Computed values

wurtzite BeO, O vacancy, charge 0, atom: Be with 3 O at 1.65 to 1.66 Å, 1.6 Å from the defect; HSE06 ΔSCF on r²SCAN geometries (remark: such values missed their lab check, which had only other elements); core-level Be 1s binding-energy shift (relative to the perfect crystal) -0.48 eV